Calculations on the defect in silicon comprising 1 added O, 2 added H and 1 missing Si (geometry 282661) with our DFT code (PBEsol) yield a total energy change from the initial state of -0.68 eV.

With DFT-r2SCAN, we obtain for Cs1 F6 K1 Mg2 (space group #123) a formation energy from the elements of -3.53 eV atom⁻¹.

With VASP (PBEsol with hybrid band edges), we obtain for GaSb, doped with 10^19.75 cm⁻³ Be, grown at 700 °C with anion share 0.65 and 10^−0.5 bar of hydrogen, annealed at 550 °C (remark: in holes, at the solubility limit) a log₁₀(doping limit/cm⁻³) of 19.97.

Calculations on F3 In1 Sn1 (space group #19) with DFT-r2SCAN yield an electron DOS mass of 1.64 m_e, a smallest principal value of the conduction-band effective mass tensor of 0.34 m_e, a largest principal value of the conduction-band effective mass tensor of 1.92 m_e, an energy of the next band above the CBM at the same k-point, relative to the CBM of 0.06 eV, a valence-band DOS effective mass of 3.79 m_e and a hole effective mass in the lightest direction of 1.46 m_e.

Calculations on Rh3AsTe3 (space group Cm) (no spin) with DFT-r2SCAN yield a V/N of 20.8 Å³ per atom.

Calculations on GaAs: GaAs with 3 As removed, in charge state −1, structure 86b4dd with our DFT code (PBEsol) yield a total energy change from the initial state of -0.83 eV.

With DFT-HSE06, we obtain for ZnNiF6 (space group P42nm) a theoretical direct gap Eg^dir of 3.76 eV.

With VASP (PBE+U), we obtain for Ca in 10 nm of Ga22In14N36 a trap energy ET − EV of 0.4730 eV, a nonradiative electron capture barrier of 0.647 eV, a common logarithm of the Shockley–Read–Hall recombination lifetime of -3.96 s and a log₁₀ η_IQE (J = 10 A/cm²) of 1.91 %.

Calculations on Tl in a dilute Cu–Tl alloy at 430 °C and +1.5 GPa with PBEsol barriers and modes in the five-frequency model (remark: positive pressure is hydrostatic tension) yield a log10 solute diff. coeff. (cm2/s) of -14.23.

With vdW-DF3-opt2, we obtain for La1 Te6 Th1 (space group #38) an exfoliation energy per unit area of 23.8 meV/Å².

Calculations on ZrIrSb (space group F-43m) with r2SCAN+rVV10 yield a formation energy from the elements of -1.09 eV atom⁻¹.

With HSE06, with the vacuum from r2SCAN+rVV10, we obtain for the (100) surface of defect chalcopyrite HgGa2Se4 (space group I-4) a HSE06 E_vac − E_VBM at the most stable surface of 6.66 eV and an electron affinity (EA) from the HSE06 hybrid functional of 4.70 eV.